optB88-vdW//r2SCAN+rVV10 run on O-covered TiN(111) (1 ML O in the sites the next N layer would occupy), 1/3 of the O carrying H, reaction O-H* + Ru(tmm)(CO)3 → O-Ru(CO)3(tmm·H)* (Ru(tmm)(CO)3 = tricarbonyl(trimethylenemethane)ruthenium) at a full inhibitor layer of 3-hexyne (bound by hexyne + H* → C6H11*; 3.1 per nm²), 1.62 nm² cell (remark: not checked against measurements; a structure isn't fully relaxed; from a constrained structure, not a true saddle; other bonds change too) finished: ETS − E(separated reactants) = 2.78 eV, energy barrier with respect to the adsorbed state = 3.32 eV, inhibitor-induced shift in transition-state energy (inhibited minus uninhibited surface, each at its best site) = 2.15 eV
optB88-vdW//r2SCAN+rVV10 run on surface-hydroxylated (-111)-oriented monoclinic HfO2 carrying 2.3 terminally bound and 2.3 bridged OH per nm², reaction O-H* + Ru(EtCp)2 → O-Ru(EtCp)* + EtCpH (Ru(EtCp)2 = bis(ethylcyclopentadienyl)ruthenium) at a full inhibitor layer of aniline (bound by aniline + OH* → C6H6N* + H2O; 4.6 per nm²), less one molecule per cell,, 1.31 nm² cell (remark: not checked against measurements; from a constrained structure, not a true saddle) finished: ETS − E(separated reactants) = 5.43 eV, energy barrier with respect to the adsorbed state = 6.46 eV, inhibitor-induced shift in transition-state energy (inhibited minus uninhibited surface, each at its best site) = 4.69 eV
HSE06-D3(BJ)//r2SCAN+rVV10 run on methylated amorphous SiO2 (a model of SiOCH), with 2.8 Si-CH3 and 1.4 OH per nm², reaction [C7H18NO2Si]* + Ru(tmm)(CO)3 → [C7H18NO2Si]Ru(tmm)(CO)2* + CO (Ru(tmm)(CO)3 = tricarbonyl(trimethylenemethane)ruthenium) at a full inhibitor layer of (3-aminopropyl)triethoxysilane (bound by APTES + H* → SiC7H18NO2* + C2H6O; 0.7 per nm²), 1.45 nm² cell (remark: not checked against measurements; an unconfirmed saddle; one patch of a glass that a learned potential made; the slab may have a lower form) finished: ETS − E(separated reactants) = 1.24 eV, energy barrier with respect to the adsorbed state = 1.97 eV
rev-vdW-DF2//r2SCAN+rVV10 run on bare W(110) slab, reaction [C6H5N]H* + SiH3(NiPr2) → [C6H5N]SiH3* + HNiPr2 (SiH3(NiPr2) = (diisopropylamino)silane) at a full inhibitor layer of aniline (bound by aniline → C6H6N* + ½ H2; 2.7 per nm²), 1.48 nm² cell (remark: not checked against measurements; an unconfirmed saddle; other bonds change too; the true top may be higher) finished: ETS − E(separated reactants) = -0.91 eV, energy barrier with respect to the adsorbed state = 0.59 eV
r2SCAN+rVV10 run on bare Ru(0001) slab, reaction [C2H5O]* + Ru(EtCp)(dmpd) → dmpd* + [C2H5O]Ru(EtCp) (Ru(EtCp)(dmpd) = (2,4-dimethylpentadienyl)(ethylcyclopentadienyl)ruthenium) at a full inhibitor layer of ethanol (bound by EtOH → C2H5O* + ½ H2; 5.7 per nm²), 1.57 nm² cell (remark: not checked against measurements; a higher saddle may lie on the way; an inhibitor lifts off the surface, over an unknown barrier; from a constrained structure, not a true saddle) finished: ETS − E(separated reactants) = 2.41 eV, energy barrier with respect to the adsorbed state = 3.02 eV
r2SCAN+rVV10 run on bare Cu(111) slab, reaction Ru(EtCp)2 → C14H17Ru* + H* (by C-H scission; Ru(EtCp)2 = bis(ethylcyclopentadienyl)ruthenium) at a full inhibitor layer of butyl(dimethylamino)dimethylsilane (bound by SiMe2(nBu)(NMe2) → SiC8H20N* + ½ H2; 1.3 per nm²), 1.48 nm² cell (remark: not checked against measurements; an unconfirmed saddle) finished: ETS − E(separated reactants) = 1.03 eV, energy barrier with respect to the adsorbed state = 1.92 eV, inhibitor-induced shift in transition-state energy (inhibited minus uninhibited surface, each at its best site) = 1.07 eV